First-principles data

At the HSE level, the (100) surface of AgPbSeF (space group P4/nmm) (4.1 Å film) shows a calculated band-gap energy of 2.42 eV.